Computed values

crystal  case  method  remark  result
amorphous In-Ga-Zn oxide (In:Ga:Zn = 5:1:6)  Zn atom (bonded to 5 O; 3.96 Å from the defect) at an O vacancy holding two H (charge +2; as one H on metal and a hydroxyl; the missing O was bonded to 4 Zn; nearest metals Zn at 1.9 Å, Zn at 1.9 Å, Zn at 2.0 Å, Zn at 2.0 Å and Ga at 3.6 Å)  r2SCAN meta-GGA  such values missed their lab check; a learned potential made the glass; the sign means little, as η is near 1  ⁶⁷Zn quadrupole coupling C_Q (eQV_zz/h) 13.7 MHz; η (EFG) 0.99
amorphous In-Zn-O with In:Zn = 1:2  Zn atom (bonded to 5 O at 1.89 to 2.40 Å), undefected host, quenched structure no. 4  HSE06 on r2SCAN geometries  such values missed their lab check; a learned potential made the glass  ⁶⁷Zn quadrupole coupling C_Q (eQV_zz/h) -30.1 MHz
amorphous In-Zn-O with In:Zn = 1:5  Zn atom (bonded to 4 O at 2.00 to 2.15 Å), undefected host, quenched structure no. 6  HSE06 on r2SCAN geometries  such values missed their lab check; a learned potential made the glass  ⁶⁷Zn quadrupole coupling C_Q (eQV_zz/h) 15.3 MHz
amorphous In-Ga-Zn-O (In:Ga:Zn = 1:3:6)  Zn atom (bonded to 4 O; 3.28 Å from the defect) at an O vacancy holding one H (charge +1; as H on metal; the missing O was bonded to 1 Ga and 3 Zn; nearest metals Zn at 1.8 Å, Zn at 1.8 Å, Zn at 2.7 Å, Zn at 2.9 Å and Ga at 2.9 Å)  r2SCAN meta-GGA  such values missed their lab check; a learned potential made the glass; includes a lasting rearrangement of the glass  ⁶⁷Zn quadrupole coupling C_Q (eQV_zz/h) 15.6 MHz; η (EFG) 0.51